DFT results

1. polar orthorhombic (Pca21) Hf0.5Zr0.5O2 with Li on 6.25% of the cation sites and compensating vacancies on 4.69% of the O sites, stress-free, one quasi-random Hf15Zr15Li2O61 cell, uniform polarization reversal with oxygen crossing the cation planes, through Pbcm: r²SCAN+rVV10 (remark: the polar phase is strongly distorted) average anion displacement during polarization switching, measured against the cations 0.828 Å, average dynamical charge per anion along the switching path -1.89 e
2. a-In-Ga-Zn-O (In:Ga:Zn = 5:1:3) containing an O_i defect, averaged across sites: DD-PBE0 + transition-state theory with r²SCAN prefactors (remark: a learned potential made the glass; not checked against measurements; it may sooner change its charge at most sites; a lower hop is often missed) log₁₀ of the minimum-barrier hop rate (per s) of the spare O²⁻ ion, charge -2, at 100 °C 0.4, log₁₀ of the minimum-barrier hop rate (per s) of the spare O²⁻ ion, charge -2, at 250 °C 4.2, log₁₀ of the minimum-barrier hop rate (per s) of the spare O²⁻ ion, charge -2, at 400 °C 6.3
3. the reaction Si2H6* → SiH3SiH2* + H* on Rh(211) precovered with 1.7 hfac per nm², 1.78 nm² cell, hfac: hexafluoroacetylacetonate: optB88-vdW//rev-vdW-DF2 (remark: the same calculation in rev-vdW-DF2 missed its lab check on clean surfaces' barriers; the layer rearranges into a higher form than its reference, and a lower one may exist; an adsorbate has partly split; an adsorbed state may be short-lived; the layer has a lower arrangement that the search missed; the search may have missed a lower arrangement of the layer; the saddle is mainly another motion than the bond's breaking) reverse activation energy relative to the separately adsorbed products 2.87 eV
4. orthorhombic Cu3Al (Pmmn), free-standing wire, 0.47 nm across and running along [100],, 6-atom periodic unit of composition Al2Cu4, a shorter than b, T = 300 K, axial transport: RPBE on rescaled r²SCAN geometries (remark: not checked against measurements) ballistic quantum conductance at ΔEF = -0.2 eV 3.99 G₀, ballistic quantum conductance at ΔEF = -0.1 eV 4.00 G₀, ballistic quantum conductance at ΔEF = +0.1 eV 4.10 G₀, ballistic quantum conductance at ΔEF = +0.2 eV 3.17 G₀